We ran r²SCAN on LaRh3Ga2 (#191) (r2SCAN-relaxed structure) and found that its vF (Fermi-surface average) is 6.67 ×10⁵ m/s.